Calculated properties

We ran r2SCAN+rVV10 with HSE06 band edges on Ta(110) bonded to orthorhombic perovskite-structured NaTaO$_{3}$(001) and found that its Schottky barrier to the conduction band is 0.07 eV.

We ran r2SCAN+rVV10 with HSE06 band edges on the monoclinic GdNbO$_{4}$(110)/tetragonal SnO$_{2}$(100) heterojunction (remark: 4f levels left out) and found that its valence-band edge of GdNbO$_{4}$ above that of SnO$_{2}$ is 1.10 eV and its conduction-band edge of GdNbO$_{4}$ above that of SnO$_{2}$ is 3.43 eV.

When Pm-3m TiRu(110) on R-3c LaAlO3(11-20) is calculated with r2SCAN+rVV10, the shortest nearest-neighbour distance across the interface is 1.89 Å and the dipole-induced potential shift at the interface is 1.10 eV.

We ran r2SCAN+rVV10 with HSE06 band edges on the orthorhombic Ag$_{2}$O$_{3}$(010)/tetragonal MgAs$_{4}$(101) heterojunction and found that its valence-band edge of Ag$_{2}$O$_{3}$ above that of MgAs$_{4}$ is -1.23 eV and its conduction-band edge of Ag$_{2}$O$_{3}$ above that of MgAs$_{4}$ is -0.93 eV.

We ran r2SCAN+rVV10 on Pn-3m Ag2O(110) on F-43m GaAs(110) and found that its work of separation (WoS) is 1.54 J m⁻², its shortest nearest-neighbour distance across the interface is 1.85 Å and its dipole-induced potential shift at the interface is -0.50 eV.

We ran r2SCAN+rVV10 on a cubic La(111)/hexagonal ZnO(0001)A junction (remark: this method failed a lab check: work of separation) and found that its work of separation (WoS) is 3.09 J m⁻².

We ran r2SCAN with HSE06 band edges on Pd2Ga on Ge(110) (remark: this method failed its lab check) and found that its Schottky barrier to the conduction band is 0.62 eV and its Schottky barrier to the valence band is 0.03 eV.

When an orthorhombic LaRh(010)/cubic Sc$_{3}$InN(100) junction is calculated with r2SCAN+rVV10, the work of separation (WoS) is 2.01 J m⁻², the shortest nearest-neighbour distance across the interface is 2.67 Å and the work function of LaRh minus that of Sc$_{3}$InN is -0.58 eV.

When Pd$_{3}$Sn deposited on ZnO(0001) is calculated with DFT-r2SCAN, the interfacial energy is 0.98 J m⁻².

When amorphous ZrO2 on GaN(0001) is calculated with r2SCAN with hybrid band edges (remark: a learned potential made the glass; this method failed its lab check), the VBO (hole barrier) is 1.11 eV and the IPE threshold is 4.42 eV. Experimentally, the interface of GaN with ZrO2 has a valence band offset of 1 eV (GaN's edge is the higher, film, ZrO2 by atomic layer deposition, XPS).

We ran r2SCAN+rVV10 on Co(0001) bonded to MnP-structured PtSi(111) and found that its equilibrium interface separation d$_{eq}$ is 1.81 Å.

When Cmcm NbB(111) on I-43d Th3P4(110) is calculated with r2SCAN+rVV10 (remark: this method failed a lab check: work of separation), the work of separation (WoS) is 2.51 J m⁻².